Computed values

According to r2SCAN, a neutral P monovacancy (VP) (site 1 of 3) in Ga8P3As5 [Cm] (32-site supercell) (remark: doubtful) has a net spin moment of the cell of 0.333 μB and a largest spin moment on one atom of 0.054 μB.